Simulation summary

Compound  Symmetry  Method  Density [g/cm³]  Energy above competing phases [meV/atom]
AgNdS2  P21/c  PBE  5.92  5